{"compound": "CCHC(O)CHCC/Mo(110) adsorption system", "method": "rev-vdW-DF2", "shortest C–Mo bond length between adsorbate and surface [angstrom]": 2.03, "shortest O–Mo bond length between adsorbate and surface [angstrom]": 2.08, "longest C–C bond in the adsorbed species [angstrom]": 1.46, "d(C–H) in the adsorbate [angstrom]": 1.09, "d(C–O) in the adsorbate [angstrom]": 1.38}
{"compound": "4H-SiC", "space_group": "P63mc", "system": "O on C's site next to O on C's site, in its lowest form at each charge", "method": "hybrid DFT (HSE06)", "remark": "not checked against measurements", "lowest eigenvalue of the elastic dipole tensor in charge state +2, with the Fermi level at the VBM (positive for lattice expansion) [eV]": -15.0, "middle of the three eigenvalues of the elastic dipole P, charge state q = +2, Fermi level pinned at the VBM, P > 0 for expansion [eV]": -5.1, "largest eigenvalue of the defect force-dipole tensor at charge +2, with the Fermi level at the valence band edge (positive when the defect expands the lattice) [eV]": 25.5}